formula, space group, theory, result
BaCuYSe3, P21/m, PET-MAD-S 1.6 (machine-learned potential), shear modulus (Hill average) 26.15 GPa; Young's modulus (Hill average) 65.92 GPa; Poisson's ratio (Hill average) 0.260; longitudinal speed of sound in a polycrystal 3.879 km/s; transverse speed of sound in a polycrystal 2.208 km/s; elastic Debye temperature 243.1 K
Sr2Pd, Fm-3m, DFT (r2SCAN), shear modulus (Hill average) 11.16 GPa; Young's modulus (Hill average) 29.73 GPa; elastic constant C11 72.86 GPa; elastic constant C12 7.74 GPa; elastic constant C44 4.37 GPa; Poisson's ratio (Hill average) 0.332